{"compound": "Pd4Mg3Y", "space_group": "No. 123", "method": "r2SCAN", "reflectance (450 nm) [%]": 52, "reflectance (550 nm) [%]": 56, "reflectance (633 nm) [%]": 66, "reflectance (650 nm) [%]": 68}
{"compound": "Rh6YSi4", "space_group": "No. 187", "method": "r2SCAN", "reflectance (450 nm) [%]": 49, "reflectance (550 nm) [%]": 52, "reflectance (633 nm) [%]": 54, "reflectance (650 nm) [%]": 54}
{"compound": "Cu2HgSnTe2Se2", "space_group": "Fmm2", "method": "r2SCAN+rVV10", "reflectance (450 nm) [%]": 31, "reflectance (550 nm) [%]": 32, "reflectance (633 nm) [%]": 31, "reflectance (650 nm) [%]": 31}
{"compound": "B2 ruthenium monoaluminide", "space_group": "No. 221", "method": "r2SCAN", "reflectance (450 nm) [%]": 33, "reflectance (550 nm) [%]": 23, "reflectance (633 nm) [%]": 67, "reflectance (650 nm) [%]": 75}
{"compound": "Zn3Au4Cu2", "space_group": "No. 12", "method": "r2SCAN", "reflectance (450 nm) [%]": 53, "reflectance (550 nm) [%]": 67, "reflectance (633 nm) [%]": 82, "reflectance (650 nm) [%]": 84}
{"compound": "Nb5Ge2Sb", "space_group": "No. 140", "method": "r2SCAN", "reflectance (450 nm) [%]": 47, "reflectance (550 nm) [%]": 50, "reflectance (633 nm) [%]": 52, "reflectance (650 nm) [%]": 52}
{"compound": "Y2Rh3Ge", "space_group": "P63/mmc", "method": "r2SCAN", "reflectance (450 nm) [%]": 57, "reflectance (550 nm) [%]": 59, "reflectance (633 nm) [%]": 54, "reflectance (650 nm) [%]": 53}
{"compound": "Ga3Se4", "space_group": "P-43m", "method": "r2SCAN+rVV10", "reflectance (450 nm) [%]": 24, "reflectance (550 nm) [%]": 14, "reflectance (633 nm) [%]": 8, "reflectance (650 nm) [%]": 6}
{"compound": "AuNi2Mn", "space_group": "No. 123", "method": "r2SCAN", "reflectance (450 nm) [%]": 58, "reflectance (550 nm) [%]": 63, "reflectance (633 nm) [%]": 63, "reflectance (650 nm) [%]": 61}
{"compound": "GaPdIrZr", "space_group": "No. 216", "method": "r2SCAN", "reflectance (450 nm) [%]": 40, "reflectance (550 nm) [%]": 39, "reflectance (633 nm) [%]": 45, "reflectance (650 nm) [%]": 46}
{"compound": "SnNi3Ca2", "space_group": "No. 166", "method": "r2SCAN", "reflectance (450 nm) [%]": 38, "reflectance (550 nm) [%]": 51, "reflectance (633 nm) [%]": 59, "reflectance (650 nm) [%]": 60}
{"compound": "Y5IrPd2", "space_group": "Pbam", "method": "r2SCAN", "reflectance (450 nm) [%]": 36, "reflectance (550 nm) [%]": 52, "reflectance (633 nm) [%]": 56, "reflectance (650 nm) [%]": 57}
{"compound": "AlCoPa", "space_group": "No. 189", "method": "r2SCAN", "reflectance (450 nm) [%]": 59, "reflectance (550 nm) [%]": 57, "reflectance (633 nm) [%]": 56, "reflectance (650 nm) [%]": 56}
{"compound": "CrTeSe", "space_group": "P3m1", "method": "r2SCAN+rVV10", "reflectance (450 nm) [%]": 44, "reflectance (550 nm) [%]": 37, "reflectance (633 nm) [%]": 28, "reflectance (650 nm) [%]": 29}
{"compound": "Ta3CP", "space_group": "Cmcm", "method": "r2SCAN", "reflectance (450 nm) [%]": 49, "reflectance (550 nm) [%]": 48, "reflectance (633 nm) [%]": 51, "reflectance (650 nm) [%]": 53}
{"compound": "Sn", "space_group": "I4/m", "method": "r2SCAN", "reflectance (450 nm) [%]": 84, "reflectance (550 nm) [%]": 86, "reflectance (633 nm) [%]": 87, "reflectance (650 nm) [%]": 87}
{"compound": "Ga2AgMg", "space_group": "No. 15", "method": "r2SCAN", "reflectance (450 nm) [%]": 77, "reflectance (550 nm) [%]": 77, "reflectance (633 nm) [%]": 78, "reflectance (650 nm) [%]": 79}
{"compound": "NbSb", "space_group": "P213", "method": "r2SCAN", "reflectance (450 nm) [%]": 44, "reflectance (550 nm) [%]": 49, "reflectance (633 nm) [%]": 50, "reflectance (650 nm) [%]": 50}
{"compound": "AgCu3Ca2P4", "space_group": "No. 115", "method": "r2SCAN", "reflectance (450 nm) [%]": 36, "reflectance (550 nm) [%]": 33, "reflectance (633 nm) [%]": 36, "reflectance (650 nm) [%]": 39}
{"compound": "NiCaSi2", "space_group": "No. 166", "method": "r2SCAN", "reflectance (450 nm) [%]": 35, "reflectance (550 nm) [%]": 37, "reflectance (633 nm) [%]": 39, "reflectance (650 nm) [%]": 40}
{"compound": "TaNbSi4", "space_group": "C2/m", "method": "r2SCAN", "reflectance (450 nm) [%]": 46, "reflectance (550 nm) [%]": 48, "reflectance (633 nm) [%]": 48, "reflectance (650 nm) [%]": 47}
{"compound": "SnZnAg2Sr", "space_group": "No. 44", "method": "r2SCAN", "reflectance (450 nm) [%]": 63, "reflectance (550 nm) [%]": 69, "reflectance (633 nm) [%]": 65, "reflectance (650 nm) [%]": 65}
{"compound": "FeMnY2", "space_group": "No. 160", "method": "r2SCAN+rVV10", "reflectance (450 nm) [%]": 47, "reflectance (550 nm) [%]": 49, "reflectance (633 nm) [%]": 51, "reflectance (650 nm) [%]": 52}
{"compound": "GaYTe2", "space_group": "No. 166", "method": "r2SCAN+rVV10", "reflectance (450 nm) [%]": 49, "reflectance (550 nm) [%]": 41, "reflectance (633 nm) [%]": 39, "reflectance (650 nm) [%]": 38}